Calculated properties

LaNiRhSn2 in #129
functional: r2SCAN-L
density of electronic states g(E) within roughly 0.2 eV on either side of the Fermi level: 0.524 states/eV per atom

Sc5Si2Sb in #69, substitutional tantalum on the scandium site (Ta_Sc) (4-fold site), 1/20 substitution
functional: HSE06
density of electronic states g(E) within roughly 0.4 eV on either side of the Fermi level: 0.800 states/eV per atom

LaCoC in #14, (010) facet, t_film = 12.5 Å
functional: r²SCAN
work function φ: 2.47 eV

NaH3N2C2O3 in P21/m, P substituting for O (site 1 of 3), 1 in 12
functional: r²SCAN
M_tot per cell: 1 Bohr magnetons
largest on-site spin moment: 0.249 Bohr magnetons

BaGaAlTe4 in P4/nbm, (100) surface, 12.6 Å film
functional: HSE06
theoretical minimum direct energy gap: 2.211 eV

D022 VPt3, (100) facet, t_film = 3.8 Å
functional: PBEsol
mean nearest-neighbour distance: 2.516 Å
film thickness measured between the outermost atomic centers: 2.289 Å
min. internuclear distance: 2.478 Å

BaPdCl4 in #60, (010) facet, t_film = 18.6 Å
functional: TM
ionization potential: 5.64 eV

KAuCdSe2 in #2, neutral selenium vacancy defect (Vac_Se), pure-element reservoirs, 30-atom supercell
functional: PET-OMAD-S (machine-learned potential)
formation energy E_f: 1.81 eV

Ti5NbRu6 in #71, neutral titanium antisite on the ruthenium site (Ti_Ru) (next to 1 Nb and 7 Ti), pure-element reservoirs, 24-atom supercell
functional: PBEsol
formation energy E_f: 1.16 eV

TaMo4 in #139, substitutional tungsten on the molybdenum site (W_Mo) (8-fold site), 1/20 substitution
functional: PET-OMat-S (machine-learned potential)
substitutional energy: -0.03 eV

Hf2MoZn2 in Cmmm
functional: PBEsol
bulk modulus: 132 GPa

MnCo2Ge in Fm-3m, Li substituting for Ge, 1 in 8
functional: SevenNet-0 (machine-learned potential)
substitutional energy: 1.28 eV